Computed values

formula	case	functional	remark	log10 of the first-order rate constant for reaction of the adsorbed species, in s⁻¹, at 250 °C
NH2/NH-terminated amorphous Si3N4 (4.3 NH2/nm², 4.3 NH/nm²)	reaction [C2H3O2]* + RuCpEt(CO)2 → [C2H3O2]Ru(C5H5)Et(CO)* + CO (RuCpEt(CO)2 = dicarbonyl(cyclopentadienyl)(ethyl)ruthenium) at a full inhibitor layer of acetic acid (bound by AcOH + NH2* → C2H3O2* + NH3; 4.3 per nm²), 1.16 nm² surface unit cell, gas-phase pressure of 10 Pa	transition-state theory on ωB97M-V//r2SCAN+rVV10	not checked against measurements; from a constrained structure, not a true saddle; its edge-sharing tetrahedra may be unusually reactive; one patch of a glass that a learned potential made; the slab has a lower form; with estimated vibrations	-11.2
a-SiO2 with an OH site density of 4.1 sites/nm²	reaction O-[C3H9Si]* + AlMe2(OiPr) → O-AlMe(OiPr)* + [C3H9Si]Me (AlMe2(OiPr) = isopropoxodimethylaluminium) at a full inhibitor layer of (dimethylamino)trimethylsilane (bound by SiMe3(NMe2) + H* → SiC3H9* + C2H7N; 2.8 per nm²), 1.45 nm² surface unit cell, gas-phase pressure of 10 Pa	transition-state theory on ωB97M-V//r2SCAN+rVV10	not checked against measurements; one patch of a glass that a learned potential made; the slab has a lower form; with estimated vibrations	-6.2
bare W(110)	reaction Ru(tmm)(CO)3 → Ru(tmm)(CO)2* + CO* (Ru(tmm)(CO)3 = tricarbonyl(trimethylenemethane)ruthenium) at a full inhibitor layer of (dimethylamino)trimethylsilane (bound by SiMe3(NMe2) → SiC5H14N* + ½ H2; 2.0 per nm²), 1.48 nm² cell, gas at 10 Pa	transition-state theory on optB88-vdW//r2SCAN+rVV10	not checked against measurements; from a constrained structure, not a true saddle; the inhibitors move aside, over an unknown barrier; the rate leaves out the wait in a deeper state, so may be far too fast; the top may be a constrained point on the way into the layer; with estimated vibrations	-5.0
amorphous HfO2 with 6.7 OH per nm²	reaction O-[C5H13O2Si]* + Hf(MeCp)2Me(OMe) → O-Hf(MeCp)2(OMe)* + [C5H13O2Si]Me* (Hf(MeCp)2Me(OMe) = methoxo(methyl)bis(methylcyclopentadienyl)hafnium) at a full inhibitor layer of trimethoxy(propyl)silane (bound by Si(nPr)(OMe)3 + H* → SiC5H13O2* + CH4O; 2.5 per nm²), less one molecule per cell,, 1.19 nm² cell, gas at 10 Pa	transition-state theory on optB88-vdW//r2SCAN+rVV10	not checked against measurements; a spectator ligand has slipped on or left its metal; an unconfirmed saddle; one patch of a glass that a learned potential made; with estimated vibrations	-10.1